DFT results

Calculations on TiCl4 adsorbed on bare α-Al2O3(1-102) (coverage 0.82 per nm², intact) with rev-vdW-DF2//r2SCAN+rVV10 (remark: not checked against measurements) yield an adsorption energy E_ads (negative = exothermic) of -2.63 eV.
With rev-vdW-DF2, we obtain for the elementary step CH3C(C)CC(CH)CH3* + * → CH3C(C)CH* + CH3CC* on Ru(10-11) (remark: not checked against measurements) an energy of reaction with all species adsorbed separately of -0.50 eV.
Calculations on Te on O's site in monoclinic HfO2 (space group P21/c) (on the O site with 4 Hf neighbours at a mean 2.20 Å, net spin 0 μB at charge +6 and 1 μB at charge +5) with r2SCAN + one-dimensional multiphonon theory with HSE06 coupling (remark: it has rearranged away from the named sites; one charge is never the lowest (negative U); an unsure charge correction; one vibration describes it poorly; other routes probably dominate; such values missed their lab check badly, and real capture can be far faster) yield a direct multiphonon electron capture cross-section at room temperature, charge state +6 of 2.5e-22 cm².
With r2SCAN+rVV10, we obtain for anatase TiO2 with 1 Zr for Ti in 8 formula units ((101) film at -2% biaxial strain, space group Cm) (remark: not checked against measurements) a fraction of O character at the top of the valence band of 0.97 and a normalised weight w_Ti at the conduction band edge of 0.97.
Calculations on a V_O-N_O pair in cubic Y2O3 (lowest-energy structure taken separately for each charge) with DD-r2SCAN (remark: not checked against measurements) yield a trace of the relaxation volume tensor for q = -1, EF at the VBM of 5.3 Å³, a ΔV_rel (q = -1, EF = EC) of 0.7 Å³, a minimum dE_f/dε over defect orientations for biaxial tensile strain in the (001) plane, q = -1, EF at the VBM of -67 meV/%, a maximum dE_f/dε over defect orientations for biaxial tensile strain in the (001) plane, q = -1, EF at the VBM of -42 meV/%, a strain derivative of the defect formation energy for uniaxial stress along [110] (tensile strain positive), charge state -1, EF at the VBM, minimum over defect orientations of -37 meV/% and a max ∂E_form/∂ε for [110] uniaxial stress, tension positive, maximum taken over orientations, charge state q = -1, εF = VBM of -3 meV/%.
Calculations on the 180° domain wall on (10-10) in wurtzite Ga0.750Sc0.250N (the zigzag inversion boundary IDB*, one random arrangement of 216 sites) with r2SCAN+rVV10 yield a mean bond distance around Ga atoms in the domain interior of 1.957 angstrom, a mean bond distance around Sc atoms in the domain interior of 2.073 angstrom, an average bond length of Ga at the domain wall of 1.951 angstrom and an average bond length of Sc at the domain wall of 2.077 angstrom.
Calculations on monoclinic (P21/c) ZrO2 with La on 12.5% of the cation sites and compensating vacancies on 3.12% of the O sites, with the dopants clustered on neighbouring sites (Zr28La4O62 cell at its equilibrium lattice parameters) with r2SCAN+rVV10 (remark: a more distorted form of the stress-free monoclinic phase is lower) yield an average Z*_Born(La) of 4.30 e, an average Z*_Born(Zr) of 5.27 e and an average Z*_Born(O) of -2.66 e.
Calculations on the gas-phase dissociation PH2(SMe) → PH2 + SMe with B2GP-PLYP-D3(BJ)//ωB97X-D3(BJ) (remark: not checked against measurements) yield a bond dissociation energy at 0 K of 2.64 eV.
With rev-vdW-DF2, we obtain for PdF2 (space group Pbca) (remark: not checked against measurements; counts from a falsely ferromagnetic state of an element; open d shells are described poorly without a U) a harmonic ΔG of formation from Pd(s) + F2(g) at 200 °C and 1 bar F2 of -0.888 eV per atom, a harmonic ΔG of formation from Pd(s) + F2(g) at 300 °C and 1 bar F2 of -0.836 eV per atom and a harmonic ΔG of formation from Pd(s) + F2(g) at 400 °C and 1 bar F2 of -0.785 eV per atom.
With scalar-relativistic PBE0, we obtain for an isolated pair of neutral Ga and Pt atoms (lowest electronic state found, head-on collision, by centre-of-mass energy) (remark: not checked against measurements) a classical turning point at 300 eV of 0.898 angstrom, a classical turning point at 1000 eV of 0.668 angstrom and a classical turning point at 3000 eV of 0.4943 angstrom.
Calculations on the gas-phase dissociative electron attachment e⁻ + BMe2Et → BMeEt + CH3⁻ with r2SCAN-D4//ωB97X-D3(BJ) (remark: not checked against measurements) yield a thermochemical threshold at 0 K of 4.19 eV.
Calculations on the reaction Si3H8(g) + H* → Si2H5* + SiH4(g) (exchange with a surface group; the molecule's Si atom gives one of its own H atoms to the leaving group, and takes the surface's) at a surface Si atom on hydrogen-covered silicon (110) surface (lateral cell area of 1.25 nm²) with transition-state theory on r2SCAN+rVV10 (remark: not checked against measurements) yield a base-10 logarithm of the rate constant (s⁻¹) at 800 °C, with the adsorbed state as the initial state of 4.1.
With PBE0-D3(BJ), we obtain for the gas-phase reaction ZnH(OMe) → Zn(OMe) + H a BDE at 298 K of 323.3 kJ/mol and a ΔrS(298 K, 1 bar) of 114 J/(mol K).
With DD-RSH-CAM, we obtain for Ru on Ge's site in α-GeSe (space group Pnma) (remark: a charge may not be stable) an emission bandwidth at room temperature for hole capture by a center of charge -1 of 0.34 eV.
Calculations on an F atom (bonded to 4 Mg of the surface) of reacted F2 (split into 2 × F (on Mg)) on bare, unpassivated (100) MgO (areal coverage of 0.71 per square nanometer) with HSE06 ΔSCF on r2SCAN+rVV10 geometries (remark: not checked against measurements; other products may be lower) yield a F 1s BE shift (reference: F attached to F in F2 vapor) of -7.13 eV.
With HSE06, we obtain for a Zr_Ti center in macedonite (PbTiO3) a stable dopant charge state q (the only one) of 0.00 e.
Calculations on a C atom (in C5H13O2Si; bonded to 2 H and 2 C) of reacted Si(nPr)(OMe)3 (split into C5H13O2Si (on Mo) and CH3O (on Mo)) on clean (110) surface of molybdenum (areal coverage of 0.65 per square nanometer) with r2SCAN on r2SCAN+rVV10 geometries (remark: other products may be lower) yield an atoms-in-molecules (AIM) charge on C in the ground state of 0.11 e, a Bader charge of C with the core hole (hole charge included) of -1.06 e and a screening electrons gained by the adsorbate with the core hole (Bader count, which overstates charge transfer) of 0.48.
With LAK on r2SCAN geometries, we obtain for an O atom (bonded to 2 In and 1 Ga; 1.91 Å from the defect) at interstitial H (charge -1; as a hydroxyl; nearest metals Zn at 2.4 Å, In at 2.6 Å, In at 2.6 Å, In at 2.9 Å and Zn at 3.2 Å) in low-density a-InGaZnO4 model with ρ = 4.75 g·cm⁻³ (remark: such values missed their lab check; a learned potential made the glass; it may ionize in a larger cell; metals trap two of the electrons, and in HSE06 such forms are almost never as stable as charge +1) a ¹⁷O quadrupolar coupling constant C_Q of 4.05 MHz.
With optB88-vdW//r2SCAN+rVV10, we obtain for the reaction HfCl4 → HfCl4* (between the inhibitors) at a full inhibitor layer of bis(dimethylamino)dimethylsilane (bound by SiMe2(NMe2)2 → SiC4H12N* + C2H6N*; 1.3 per nm²) on bare C54-TiSi2(001) (1.57 nm² cell) (remark: not checked against measurements; the slab has a lower form; the top may be a constrained point on the way into the layer) a transition-state level, with the zero of energy at the separated reactants of -0.33 eV and an energy barrier with respect to the adsorbed state of 0.15 eV.
With r2SCAN-D4/SMD//B3LYP-D4, we obtain for the aqueous oxidation of the Ge-H bond of Ge(GeH3)2(SiH3)-H (a cluster model of SiGe) by HO2⁻ (3 further explicit waters, etchant at 1 mol/L, one-step oxidation) (remark: this method missed its lab check; B3LYP-D4 and ωB97M-V disagree, so the saddle may be misplaced; ωB97M-V's barriers for Ge and SiGe are far above those from measured etch rates) a largest free energy barrier at 25 °C measured from the reactants or any preceding minimum of 66.7 kJ/mol and a base-10 logarithm of the per-bond Eyring rate in s⁻¹ at 25 °C and an etchant concentration of 1 mol L⁻¹ of 1.1.
Calculations on a B_N center in anosovite-type Ta3N5 (Wyckoff position 4c, coordinated by 4 Ta at an average distance of 2.14 Å) with r2SCAN with HSE06 band edges (remark: an unsure finite-size correction) yield a (6+/5+) transition level above the valence band of 1.23 eV and a (6+/5+) transition level below the conduction band of 1.04 eV.
With B2GP-PLYP-D3(BJ)//ωB97X-D3(BJ), we obtain for the gas-phase dissociative electron attachment e⁻ + RhCp(C2H4)(CO) → Rh(C2H4)(CO)⁻ + Cp (remark: not checked against measurements) a thermochemical threshold at 0 K of 1.97 eV.
Calculations on migration of the Ga_Nb–V_Nb pair in body-centered cubic Nb (path: the lowest for long-range travel) with r2SCAN (remark: an unconfirmed saddle) yield a migration barrier Em of 0.75 eV.
With transition-state theory on r2SCAN+rVV10, we obtain for the reaction [C5H9O2]* + MoCl5 → Cl* + [C5H9O2]MoCl4 at a full inhibitor layer of pivalic acid (bound by tBuCOOH + NH2* → C5H9O2* + NH3; 3.4 per nm²) on amorphous Si3N4 with 4.3 NH2 and 4.3 NH per nm² (1.16 nm² cell, gas at 10 Pa) (remark: not checked against measurements; from a constrained structure, not a true saddle; its edge-sharing tetrahedra may be unusually reactive; one patch of a glass that a learned potential made; the slab has a lower form; with estimated vibrations) an activation energy for reaction out of the adsorbed state from the Arrhenius equation at 400 °C of 5.54 eV, a base-10 logarithm of the Arrhenius A factor for reaction from the adsorbed precursor state in s⁻¹ at 400 °C of 10.7, a log10 of the forward rate constant from the adsorbed state (s⁻¹) at 400 °C of -30.8 and a log10 of the reactive sticking coefficient at 400 °C of -44.5.